DFT results

Compound; System; Functional; Remark; Initial-state contribution to the O 1s binding energy shift from the average over O atoms in the defect-free film [eV]
a-InGaZnO4 cooled at a rate of 3 × 10¹² K/s; O atom (neighbours Ga at 1.95 Å (which has 5 O), Zn at 2.00 Å (5 O), In at 2.15 Å (5 O), In at 2.37 Å (6 O)), defect-free, quenched sample 1; r2SCAN; "not checked against measurements; a learned potential made the glass"; -0.14